Computed values

crystal & system & method & remark & shortest bond length N-Ti [Å] & longest bond length N-Ti [Å] & bond length N-Zr (to the adsorbate) [Å] \\
\hline
bare TiN(100) surface & surface N atom (bonded to 5 Ti, and to Zr of the adsorbate; 0.1 Å above the adsorbate-free surface's top heavy atom) beside the adsorbed product of the step ZrCl4 → ZrCl3* + Cl*, coverage 0.86 per nm² & r2SCAN+rVV10 & the product may have lower forms & 2.06 & 2.22 & 2.08 \\